orthorhombic MnCoSi, (100) slab, 5.7 Å thin film
functional: DFT (LDA)
electronic density of states near the Fermi level (within about 0.2 eV): 0.694 states/eV per atom
spin polarization near the Fermi level: -24.84 %
largest on-site spin moment: 3.613 Bohr magnetons

Fe5Co [Cmmm], (010) surface, 4.0 Å film
functional: DFT-PBE
electronic density of states near the Fermi level (within about 0.2 eV): 1.053 states/eV per atom
spin polarization near the Fermi level: -57.17 %
largest on-site spin moment: 2.722 Bohr magnetons

C40 TaSi₂ [P6₂22], (0001) slab, 6.6 Å thin film
functional: DFT-PBEsol
electronic density of states near the Fermi level (within about 0.2 eV): 0.841 states/eV per atom

Hf3Ge2 [P4/mbm], (100) surface, 10.7 Å film
functional: DFT (LDA)
electronic density of states near the Fermi level (within about 0.2 eV): 0.918 states/eV per atom

cubic ScPdZnAl [F-43m], (110) slab, 4.5 Å thin film
functional: DFT (LDA)
electronic density of states near the Fermi level (within about 0.2 eV): 0.656 states/eV per atom

rhombohedral CuAl [R-3m], (11-20) slab, 6.9 Å thin film
functional: DFT-r2SCAN
remark: doubtful
electronic density of states near the Fermi level (within about 0.2 eV): 0.326 states/eV per atom

L10-ordered MnGa, (110) slab, 3.8 Å thin film
functional: DFT-r2SCAN
electronic density of states near the Fermi level (within about 0.2 eV): 0.634 states/eV per atom
spin polarization near the Fermi level: -31.46 %
largest on-site spin moment: 3.909 Bohr magnetons

trigonal TiAlN₂ [P3m1], (11-20) slab, 7.9 Å thin film
functional: DFT (LDA)
electronic density of states near the Fermi level (within about 0.2 eV): 0.418 states/eV per atom

orthorhombic NbWS₄ [Pmma], atomically thin sheet, 2 layers thick
functional: DFT-PBE
electronic density of states near the Fermi level (within about 0.2 eV): 0.465 states/eV per atom

tetragonal Si₃C₂Ge [I-4m2]
functional: revPBE+D3(BJ)
electronic density of states near the Fermi level (within about 0.2 eV): 0.188 states/eV per atom

rhombohedral NiCu₃ [R-3m], (11-20) slab, 6.2 Å thin film
functional: DFT-PBEsol
remark: doubtful: the cells may be in different spin or electronic states, so their differences needn't come from the stated change
electronic density of states near the Fermi level (within about 0.2 eV): 0.645 states/eV per atom

Ti, film with its surfaces parallel to the (10-10) planes, ca. 10 Å thick, outermost titanium exchanged for tantalum
functional: DFT-PBE
electronic density of states near the Fermi level (within about 0.2 eV): 1.559 states/eV per atom